{"formula": "La2NBr2F", "sg": "Ibam, No. 72", "case": "Mg_La", "xc": "HSE06 hybrid DFT", "(+/−) thermodynamic transition level above the valence band edge [eV]": 0.96, "(+/−) thermodynamic transition level below the conduction band edge [eV]": 2.80}
{"formula": "Cu2MgSiTe3S", "sg": "Cm, No. 8", "case": "Al_Mg", "xc": "r²SCAN+rVV10 with HSE06 band edges", "(+/0) thermodynamic transition level above the valence band edge [eV]": 1.38, "(+/0) thermodynamic transition level below the conduction band edge [eV]": 0.34}
{"formula": "M-yttrium tantalate", "sg": "C2/c, No. 15", "case": "v_Ta", "xc": "HSE06 hybrid DFT", "remark": "further charges may be stable", "(2+/+) thermodynamic transition level above the valence band edge [eV]": 1.21, "(2+/+) thermodynamic transition level below the conduction band edge [eV]": 4.50, "(+/0) thermodynamic transition level above the valence band edge [eV]": 1.30, "(+/0) thermodynamic transition level below the conduction band edge [eV]": 4.41, "(0/−) thermodynamic transition level above the valence band edge [eV]": 2.14, "(0/−) thermodynamic transition level below the conduction band edge [eV]": 3.58}
{"formula": "CaGe2O5", "sg": "Pbam, No. 55", "case": "O_i", "xc": "r²SCAN with HSE06 band edges", "remark": "further charges may be stable", "(+/0) thermodynamic transition level above the valence band edge [eV]": 1.31, "(+/0) thermodynamic transition level below the conduction band edge [eV]": 3.57, "(0/−) thermodynamic transition level above the valence band edge [eV]": 2.78, "(0/−) thermodynamic transition level below the conduction band edge [eV]": 2.09, "(−/2−) thermodynamic transition level above the valence band edge [eV]": 3.13, "(−/2−) thermodynamic transition level below the conduction band edge [eV]": 1.75}
{"formula": "Rb3Pr3P4S16", "sg": "P-1, No. 2", "case": "v_S, 2i Wyckoff site with reduced coordinates (0.27, 0.08, 0.7)", "xc": "HSE06 hybrid DFT", "remark": "further charges may be stable; 4f levels left out", "(2+/+) thermodynamic transition level above the valence band edge [eV]": 0.43, "(2+/+) thermodynamic transition level below the conduction band edge [eV]": 2.84, "(+/0) thermodynamic transition level above the valence band edge [eV]": 0.85, "(+/0) thermodynamic transition level below the conduction band edge [eV]": 2.42}
{"formula": "InAsS3", "sg": "Pnma", "case": "interstitial As", "xc": "r²SCAN+rVV10 with HSE06 band edges", "(3+/+) thermodynamic transition level above the valence band edge [eV]": 1.44, "(3+/+) thermodynamic transition level below the conduction band edge [eV]": 0.22}
{"formula": "HZO", "sg": "Pc, No. 7", "case": "Ta_Hf–v_Zr, ordered alloy phase", "xc": "HSE06 hybrid DFT", "remark": "the host may rearrange around Ta_Hf–v_Zr(0); Ta_Hf–v_Zr can rearrange into a lower defect", "(0/−) thermodynamic transition level above the valence band edge [eV]": 1.68, "(0/−) thermodynamic transition level below the conduction band edge [eV]": 3.91}
{"formula": "diamond (carbon)", "case": "Be_C–H_i", "xc": "HSE06 hybrid DFT", "(0/−) thermodynamic transition level above the valence band edge [eV]": 0.77, "(0/−) thermodynamic transition level below the conduction band edge [eV]": 4.53}
{"formula": "LiZn(CO3)(OH)", "sg": "Pmn21, No. 31", "case": "Al_Zn", "xc": "HSE06 hybrid DFT", "remark": "further charges may be stable", "(+/−) thermodynamic transition level above the valence band edge [eV]": 5.13, "(+/−) thermodynamic transition level below the conduction band edge [eV]": 0.80}
{"formula": "InAl3N4", "sg": "Cm, No. 8", "case": "v_Al, position 2a, x/a = 0.75, y/b = 0, z/c = 0.09", "xc": "r²SCAN with HSE06 band edges", "remark": "further charges may be stable", "(2−/3−) thermodynamic transition level above the valence band edge [eV]": 2.48, "(2−/3−) thermodynamic transition level below the conduction band edge [eV]": 1.02}
{"formula": "KY3F10", "sg": "Fm-3m", "case": "Hf on Y's site", "xc": "r²SCAN with HSE06 band edges", "(+/0) thermodynamic transition level above the valence band edge [eV]": 7.76, "(+/0) thermodynamic transition level below the conduction band edge [eV]": 1.41, "(0/−) thermodynamic transition level above the valence band edge [eV]": 8.05, "(0/−) thermodynamic transition level below the conduction band edge [eV]": 1.11}
{"formula": "YZnAsO", "sg": "P4/nmm, No. 129", "case": "v_Zn", "xc": "DD-RSH-CAM", "(0/2−) thermodynamic transition level above the valence band edge [eV]": 0.22, "(0/2−) thermodynamic transition level below the conduction band edge [eV]": 1.64}
{"formula": "YSbSe3", "sg": "P21/m, No. 11", "case": "Te_Sb", "xc": "DD-RSH-CAM", "remark": "further charges may be stable", "(+/−) thermodynamic transition level above the valence band edge [eV]": 0.71, "(+/−) thermodynamic transition level below the conduction band edge [eV]": 0.75}
{"formula": "quartz (silica)", "sg": "P3221, No. 154", "case": "Al_Si–Cu_i", "xc": "PBE0", "remark": "the host may rearrange around Al_Si–Cu_i(-2)", "(0/2−) thermodynamic transition level above the valence band edge [eV]": 7.19}
{"formula": "CsPbAsO4", "sg": "P21/m, No. 11", "case": "Mo_As", "xc": "HSE06 hybrid DFT", "remark": "further charges may be stable", "(+/0) thermodynamic transition level above the valence band edge [eV]": 3.60, "(+/0) thermodynamic transition level below the conduction band edge [eV]": 1.13, "(0/−) thermodynamic transition level above the valence band edge [eV]": 3.96, "(0/−) thermodynamic transition level below the conduction band edge [eV]": 0.77, "(−/2−) thermodynamic transition level above the valence band edge [eV]": 4.39, "(−/2−) thermodynamic transition level below the conduction band edge [eV]": 0.34}
{"formula": "rhombohedral germanium telluride", "case": "B_Te", "xc": "DD-RSH-CAM", "(0/−) thermodynamic transition level above the valence band edge [eV]": 0.00, "(0/−) thermodynamic transition level below the conduction band edge [eV]": 0.56, "(−/2−) thermodynamic transition level above the valence band edge [eV]": 0.00, "(−/2−) thermodynamic transition level below the conduction band edge [eV]": 0.56, "(2−/3−) thermodynamic transition level above the valence band edge [eV]": 0.00, "(2−/3−) thermodynamic transition level below the conduction band edge [eV]": 0.56}
{"formula": "Na4CdU3N8", "sg": "R-3m, No. 166", "case": "Cd_Na, position 3a, x/a = 0, y/b = 0, z/c = 0", "xc": "HSE06 hybrid DFT", "(+/0) thermodynamic transition level above the valence band edge [eV]": 1.63, "(+/0) thermodynamic transition level below the conduction band edge [eV]": 0.64}
{"formula": "4H-silicon carbide", "case": "Sc_Si–v_Si", "xc": "r2SCAN meta-GGA", "remark": "Sc_Si–v_Si(-2) can rearrange into a lower defect; Sc_Si–v_Si(-3) can rearrange into a lower defect; Sc_Si–v_Si can rearrange into a lower defect", "(2−/3−) thermodynamic transition level above the valence band edge [eV]": 2.24}
{"formula": "AuAlSe2", "sg": "Ibam, No. 72", "case": "v_Al", "xc": "r²SCAN+rVV10 with HSE06 band edges", "(0/−) thermodynamic transition level above the valence band edge [eV]": 0.07, "(0/−) thermodynamic transition level below the conduction band edge [eV]": 1.97, "(2−/3−) thermodynamic transition level above the valence band edge [eV]": 1.18, "(2−/3−) thermodynamic transition level below the conduction band edge [eV]": 0.86}
{"formula": "MgZn7Se8", "sg": "F-43m, No. 216", "case": "Ta_Mg", "xc": "r²SCAN with HSE06 band edges", "remark": "further charges may be stable", "(3+/2+) thermodynamic transition level above the valence band edge [eV]": 0.59, "(3+/2+) thermodynamic transition level below the conduction band edge [eV]": 1.90, "(2+/+) thermodynamic transition level above the valence band edge [eV]": 1.00, "(2+/+) thermodynamic transition level below the conduction band edge [eV]": 1.49}
{"formula": "YBiO4", "sg": "P2/c, No. 13", "case": "O_i", "xc": "HSE06 hybrid DFT", "(2+/0) thermodynamic transition level above the valence band edge [eV]": 1.32, "(2+/0) thermodynamic transition level below the conduction band edge [eV]": 0.84}
{"formula": "Hg2ZnTe3", "sg": "Cc, No. 9", "case": "La_Hg, position 4a, x/a = 0, y/b = 0.08, z/c = 0", "xc": "r²SCAN+rVV10 with HSE06 band edges", "(+/0) thermodynamic transition level above the valence band edge [eV]": 0.66, "(+/0) thermodynamic transition level below the conduction band edge [eV]": 0.00}
{"formula": "Bi3(TeO6)(BO3)", "sg": "P63", "case": "Sn on Bi's site", "xc": "HSE06 hybrid DFT", "(+/−) thermodynamic transition level above the valence band edge [eV]": 2.39, "(+/−) thermodynamic transition level below the conduction band edge [eV]": 1.64}
{"formula": "K2Mg2AsP", "sg": "P4mm, No. 99", "case": "v_K, position 1a, x/a = 0, y/b = 0, z/c = 0", "xc": "HSE06 hybrid DFT", "(0/−) thermodynamic transition level above the valence band edge [eV]": 0.15, "(0/−) thermodynamic transition level below the conduction band edge [eV]": 2.12}